DFT results

Calculations on monoclinic RbCuAsCl6 (No. 5) with r2SCAN+rVV10 shifted to the HSE06 gap yield a long-wavelength refractive index of 1.89, an electronic part of the relative permittivity (εel) of 3.56, an index of refraction n for 589 nm light of 1.99, a Δn(λ → ∞) of 0.092, a Δn(589 nm) of 0.115 and an energy at which direct absorption first reaches 1 per micrometre of 2.21 eV.

Calculations on monoclinic PbLa2Br8 (No. 12) with r2SCAN shifted to the HSE06 gap + SOC yield a long-wavelength refractive index of 2.09, an electronic part of the relative permittivity (εel) of 4.37, an index of refraction n for 589 nm light of 2.18, a Δn(λ → ∞) of 0.148, a Δn(589 nm) of 0.182 and an Abbe number Vd of 16.

Calculations on Bi6PuO12 (R-3) with r2SCAN shifted to the HSE06 gap + SOC yield a long-wavelength refractive index of 2.28, an electronic part of the relative permittivity (εel) of 5.18, an index of refraction n for 589 nm light of 2.35, a Δn(λ → ∞) of 0.058, a Δn(589 nm) of 0.069 and an Abbe number Vd of 22.

With r2SCAN shifted to the HSE06 gap, we obtain for monoclinic WTe3O12 (No. 3) a long-wavelength refractive index of 2.00, an electronic part of the relative permittivity (εel) of 4.01, an index of refraction n for 589 nm light of 2.06, a Δn(λ → ∞) of 0.079, a Δn(589 nm) of 0.084 and an Abbe number Vd of 25.

Calculations on orthorhombic RbP5 (No. 26) with r2SCAN+rVV10 shifted to the HSE06 gap yield a long-wavelength refractive index of 2.68, an electronic part of the relative permittivity (εel) of 7.17, an index of refraction n for 589 nm light of 3.12, a Δn(λ → ∞) of 0.315, a Δn(589 nm) of 0.807 and an energy at which direct absorption first reaches 1 per micrometre of 2.08 eV.

Calculations on tetragonal Ba2CuPuO6 (No. 87) with r2SCAN shifted to the HSE06 gap yield a long-wavelength refractive index of 2.25, an electronic part of the relative permittivity (εel) of 5.07, an index of refraction n for 589 nm light of 2.36, a Δn(λ → ∞) of 0.108, a Δn(589 nm) of 0.170 and an Abbe number Vd of 14.

Calculations on cubic Fr2TcBr6 (No. 225) with r2SCAN+rVV10 shifted to the HSE06 gap yield a long-wavelength refractive index of 2.03, an electronic part of the relative permittivity (εel) of 4.14, an index of refraction n for 589 nm light of 2.16, an Abbe number Vd of 8.5, an energy at which direct absorption first reaches 1 per micrometre of 2.98 eV and a calculated E_onset − Eg of 0.19 eV.

Calculations on monoclinic Li2BiSbTe4 (No. 10) with r2SCAN+rVV10 shifted to the HSE06 gap yield a long-wavelength refractive index of 4.10, an electronic part of the relative permittivity (εel) of 16.8, an index of refraction n for 589 nm light of 5.62, a Δn(λ → ∞) of 0.232, a Δn(589 nm) of 0.699 and an energy at which direct absorption first reaches 1 per micrometre of 1.60 eV.

Calculations on TbTmS2Cl2 (Pmm2) with r2SCAN+rVV10 shifted to the HSE06 gap yield a long-wavelength refractive index of 2.09, an electronic part of the relative permittivity (εel) of 4.38, an index of refraction n for 589 nm light of 2.17, a Δn(λ → ∞) of 0.175, a Δn(589 nm) of 0.219 and an Abbe number Vd of 20.

Measurements on MgAlBO4 (Pnma) find a refractive index of 1.685 (sinhalite, single crystal, at 589 nm, mean over directions) and a size of the birefringence of 0.038 (sinhalite, single crystal, at 589 nm, natural crystal containing some iron). With r2SCAN shifted to the HSE06 gap, we obtain for orthorhombic MgAlBO4 (No. 62) a long-wavelength refractive index of 1.65, an electronic part of the relative permittivity (εel) of 2.73, an index of refraction n for 589 nm light of 1.66, a Δn(λ → ∞) of 0.010, a Δn(589 nm) of 0.010 and an Abbe number Vd of 97.

Calculations on triclinic Li4MnF7 (No. 2) with r2SCAN+U shifted to the HSE06 gap yield a long-wavelength refractive index of 1.47, an electronic part of the relative permittivity (εel) of 2.15, an index of refraction n for 589 nm light of 1.48, a Δn(λ → ∞) of 0.072, a Δn(589 nm) of 0.076 and an Abbe number Vd of 58.

With r2SCAN shifted to the HSE06 gap, we obtain for CsCaP3O9 (Pnma) a long-wavelength refractive index of 1.52, an electronic part of the relative permittivity (εel) of 2.30, an index of refraction n for 589 nm light of 1.53, a Δn(λ → ∞) of 0.021, a Δn(589 nm) of 0.022 and an Abbe number Vd of 78.